DFT results

| compound | symmetry | case | functional | remark | result |
|---|---|---|---|---|---|
| O-site N in amorphous In-Ga mixed oxide ([In]:[Ga] = 3:1) | - | at an O site originally bonded to Ga at 1.89 Å, Ga at 1.98 Å, In at 2.15 Å, In at 2.45 Å | r2SCAN meta-GGA | a learned potential made the glass; not checked against measurements, and a related check on crystals missed; a single hole may be bound too weakly; one site in one model | correlation energy U -0.39 eV |
| bare cubic TaN(100), distorted | - | Mo atom (bonded to 2 O and 2 Cl, and to N of the surface) of intact adsorbed MoO2Cl2, coverage 0.65 per nm² | PBEsol ΔSCF on r2SCAN+rVV10 geometries | not checked against measurements; the thin slab distorts; the surface is metastable, as it has a lower form; the slab is probably too thin, so it may be 0.4 eV off; less sure for a transition metal in a compound | Mo 3d5/2 core-level shift relative to Mo bonded to 2 O and 2 Cl in gas-phase MoO₂Cl₂ after adding the work function of the adsorbate-free surface -7.06 eV |
| clean Mo(110) | - | dicarbonyl(methylcyclopentadienyl)(nitrosyl)molybdenum adsorbed on a full inhibitor layer of acetylacetone (enol) (bound by Hacac → C5H7O2* + ½ H2; 3.3 per nm²), 1.54 nm² cell | r2SCAN+rVV10 | - | shortest distance from the molecule's Mo to an inhibitor's H 3.11 Å; z-position of the precursor Mo relative to the top heavy atom of the undisturbed layer 3.0 Å; net charge of the adsorbed molecule by Bader charge analysis -0.02 e |
| aqueous conversion of [Cu(C2H4N4)(H2O)2]⁺ (T-shaped, singlet, ligand bound by 1 ring N, protonated at ring N) to [Cu(C2H4N4)(H2O)]⁺ (linear, singlet, ligand bound by 1 ring N, protonated at ring N) | - | balanced by liquid water; ligand, in any protonation state: 3-amino-1,2,4-triazole | LC-ωPBE-D3(BJ)/SMD//B3LYP-D4 with no outer waters | not checked against measurements | standard free energy change ΔG° at 25 °C -7.4 kJ/mol |
| amorphous In-Ga-Zn oxide (In:Ga:Zn = 5:1:6) | - | In atom (with a share of the trapped electrons; neighbours O at 2.20, 2.21, 2.22, 2.30 and 2.45 Å; nearest metal Ga at 2.71 Å; 1.98 Å from the defect) at an O vacancy (charge 0; the missing O was bonded to 1 In, 1 Ga and 2 Zn; nearest metals Ga at 1.5 Å, In at 2.0 Å, Zn at 2.1 Å, Zn at 2.8 Å and Zn at 2.9 Å) | r2SCAN meta-GGA | a learned potential made the glass | increase in s-electron count within the atomic sphere relative to the same atom without the defect 0.11 |
| bare Cu(110) following fluorine adsorption, 8.4 × 10¹⁴ cm⁻² F added | - | 0.72 nm² cell | r2SCAN+rVV10 | - | number of severed backbonds in the slab cell 0.0 |
| Rh₃P₂ | P4̄m2, tetragonal | - | r2SCAN+rVV10//rev-vdW-DF2 | not checked against measurements; has imaginary modes | free energy of formation from the elements (solid Rh + black phosphorus) at 200 °C, harmonic approximation -0.766 eV atom⁻¹; free energy of formation from the elements (solid Rh + black phosphorus) at 300 °C, harmonic approximation -0.768 eV atom⁻¹; free energy of formation from the elements (solid Rh + black phosphorus) at 400 °C, harmonic approximation -0.770 eV atom⁻¹ |
| 2,2,6,6-tetramethyl-3,5-heptanedione (enol) adsorbed on bare Cu2O(111) | - | coverage 0.81 per nm², reacted: split into C11H19O2 (on Cu) and H (on O), 1 O-H bond opened | rev-vdW-DF2//r2SCAN+rVV10 | other products may be lower | reactive chemisorption energy, gas-phase reference (negative = exothermic) -1.38 eV |